Simulation summary

Compound	Symmetry	System	Theory	Remark	Result
ditungsten carbide (W$_{2}$C)	P$\bar{3}$1m	vacancy-assisted Ga migration, substitutional on the W site, paired with V_W	optB86b-vdW on r2SCAN geometries	the same calculation in r2SCAN missed its lab check	activation energy of diffusion at a fixed vacancy concentration 2.37 eV
hafnium nitride (HfN)	Fm$\bar{3}$m	Y at the Hf position, chemical potentials bounded by the elemental phases or spontaneous vacancy formation, competing compounds not considered	PBEsol on r2SCAN geometries	not checked against measurements	defect formation energy of dissolved Y, Hf-rich chemical potentials, bulk Y reference -0.31 eV; defect formation energy of dissolved Y, N-rich chemical potentials, bulk Y reference -2.21 eV
Rh(110)/P21/c-Hf$_{0.5}$Zr$_{0.5}$O$_{2}$(001)/Rh(110) heterostructure in short circuit	-	8 cation planes thick, ordered alloy, clamped to the polar phase's lattice, twofold axis a along the polar phase's long axis, fcc Rh strained to fit the film, abrupt single-domain model, at the narrower of its two interfaces	r2SCAN+rVV10	not checked against measurements	areal density of O(film)–Rh(electrode) contacts 8.8 per nm²; shortest contact distance between film O and electrode Rh atoms 1.97 Å; avg. contact length, film O to electrode Rh 2.12 Å; areal density of Hf(film)–Rh(electrode) contacts 11.4 per nm²; shortest contact distance between film Hf and electrode Rh atoms 2.79 Å; avg. contact length, film Hf to electrode Rh 3.19 Å
polar orthorhombic (Pca21) Hf$_{0.5}$Zr$_{0.5}$O$_{2}$ with Sn on 6.25% of the cation sites	-	ε = +2% (biaxial), (001) film, Hf$_{15}$Zr$_{15}$Sn$_{2}$O$_{64}$ SQS supercell, uniform P reversal along the tetragonal-mediated path	r2SCAN+rVV10	not checked against measurements; the tetragonal structure is no minimum here, so the path may pass by others	total energy change on polarization reversal with the dopant configuration frozen 2.2 meV per formula unit; P$_{s}$ along c (ΔP/2) 42.6 μC/cm2
wurtzite aluminum nitride	-	pair made of B at the Al position and a N vacancy, total magnetic moment 1 μB for q = +2 and 0 μB for q = +1	r2SCAN	such barriers missed their lab check, and real ones can be far lower	classical electron-capture energy barrier from the crossing of the configuration-coordinate curves, initial charge +2 2.13 eV; Marcus-theory energy barrier to electron capture, initial charge +2 1.92 eV; classical activation energy for hole capture at charge +1, from the CC diagram 0.00 eV; E$_{b}$ (Marcus), hole capture, q = +1 0.01 eV
magnesium oxide (MgO)	Fm$\bar{3}$m	native O interstitial, total magnetic moment 1 μB for q = +1 and 0 μB for q = 0	HISS	this method missed its lab check	transition level ε(+/0) measured from the VBM 0.95 eV; donor ionization energy (+/0) 6.86 eV
Ge DB (Ge_2Si back-bonded) near SiO$_{2}$/relaxed Si$_{0.25}$Ge$_{0.75}$(001)	-	0.5 Å into the Si0.25Ge0.75 from interface 2, total charge 0, reaction: Ge• + H2O → Ge-OH + H	RPBE	one path at one site in one model; the released atom ends up bonded, not free; an end point may not be fully relaxed; the path dips below its end; not checked against measurements	final-state energy on the reaction path, measured from the unreacted neutral dangling bond and isolated H$_{2}$O 1.77 eV
boron nitride (BN)	F$\bar{4}$3m	N vacancy, total magnetic moment 0 μB for q = +3 and 1 μB for q = +2	HISS	such values missed their lab check	E$_{rel}$ (q = +3, from the q = +2 geometry) 1.02 eV; Huang–Rhys factor in charge state +3, starting from the geometry of charge state +2 10; accepting-mode phonon energy ħΩ for charge state +3, along the +3/+2 configuration coordinate 96 meV; E$_{rel}$ (q = +2, from the q = +3 geometry) 0.95 eV; Huang–Rhys factor in charge state +2, starting from the geometry of charge state +3 9.4; accepting-mode phonon energy ħΩ for charge state +2, along the +3/+2 configuration coordinate 95 meV